DFT results

r2SCAN+U predicts that Sr2YMoO6 double perovskite has a shear elastic modulus of 69.2 GPa, a Young modulus of 179 GPa, a Poisson's ratio σ of 0.29, a density ρ of 5.44 g/cm³, a hydrostatic bulk modulus of 144 GPa and a universal elastic anisotropy (A_U) of 0.21.

r²SCAN gives MnNiZn2 (I4/mmm, #139) a shear elastic modulus of 40.0 GPa, a Young modulus of 108 GPa, a Poisson's ratio σ of 0.35, a density ρ of 7.96 g/cm³, a hydrostatic bulk modulus of 113 GPa and a universal elastic anisotropy (A_U) of 7.8.